First-principles data

According to r²SCAN, F₆K₂LiPd [#139] has a mean atoms-in-molecules (AIM) basin volume for K of 17.7 Å^3, a mean atoms-in-molecules (AIM) basin volume for Li of 3.0 Å^3, a mean atoms-in-molecules (AIM) basin volume for Pd of 11.8 Å^3 and a mean atoms-in-molecules (AIM) basin volume for F of 13.8 Å^3.
According to r²SCAN, Al₃AuNiPdZr₃ [#174] has a mean atoms-in-molecules (AIM) basin volume for Zr of 14.5 Å^3, a mean atoms-in-molecules (AIM) basin volume for Ni of 25.0 Å^3, a mean atoms-in-molecules (AIM) basin volume for Pd of 26.9 Å^3, a mean atoms-in-molecules (AIM) basin volume for Au of 29.6 Å^3 and a mean atoms-in-molecules (AIM) basin volume for Al of 10.5 Å^3.
At the r²SCAN level, CaPtBi [P63mc] shows a mean atoms-in-molecules (AIM) basin volume for Ca of 13.7 Å^3, a mean atoms-in-molecules (AIM) basin volume for Pt of 29.4 Å^3 and a mean atoms-in-molecules (AIM) basin volume for Bi of 28.9 Å^3.
At the r²SCAN level, Ag₆Mg₆Y [#71] shows a mean atoms-in-molecules (AIM) basin volume for Y of 19.7 Å^3, a mean atoms-in-molecules (AIM) basin volume for Mg of 9.3 Å^3 and a mean atoms-in-molecules (AIM) basin volume for Ag of 30.4 Å^3.
According to r²SCAN+rVV10, Y5HgSe4 [I4/m] has a mean atoms-in-molecules (AIM) basin volume for Y of 16.1 Å^3, a mean atoms-in-molecules (AIM) basin volume for Hg of 38.1 Å^3 and a mean atoms-in-molecules (AIM) basin volume for Se of 31.9 Å^3.
According to r²SCAN+rVV10, CuC₂O₂N₂H₁₀Cl₂ [#2] has a mean atoms-in-molecules (AIM) basin volume for N of 10.4 Å^3, a mean atoms-in-molecules (AIM) basin volume for H of 4.6 Å^3, a mean atoms-in-molecules (AIM) basin volume for Cu of 10.7 Å^3, a mean atoms-in-molecules (AIM) basin volume for C of 8.7 Å^3, a mean atoms-in-molecules (AIM) basin volume for O of 12.0 Å^3 and a mean atoms-in-molecules (AIM) basin volume for Cl of 28.0 Å^3.
According to r²SCAN+rVV10, Br₄La₄Os [#15] has a mean atoms-in-molecules (AIM) basin volume for La of 24.8 Å^3, a mean atoms-in-molecules (AIM) basin volume for Os of 32.0 Å^3 and a mean atoms-in-molecules (AIM) basin volume for Br of 37.6 Å^3.
At the r²SCAN level, Au₆Ba₁₄N₃ [#156] shows a mean atoms-in-molecules (AIM) basin volume for Ba of 34.6 Å^3, a mean atoms-in-molecules (AIM) basin volume for Au of 49.1 Å^3 and a mean atoms-in-molecules (AIM) basin volume for N of 23.0 Å^3.